Calculated properties

| crystal | case | theory | quadrupole coupling eQVzz/h of ⁶⁹Ga [MHz] | field-gradient asymmetry η | net spin on the atom (in its Voronoi cell) [electrons] | net s spin on the atom (in its PAW sphere) [electrons] | net p spin on the atom (in its PAW sphere) [electrons] |
|---|---|---|---|---|---|---|---|
| wurtzite GaN | magnesium–manganese defect pair (MgGa–MnGa), charge +1, spin 1, about Cs symmetry, nucleus: Ga with 4 N at 1.92 to 2.03 Å, 3.2 Å from the atom with the most spin, mean of 2 alike | HSE06 | 25.0 | 0.16 | 0.008 | 0.003 | 0.006 |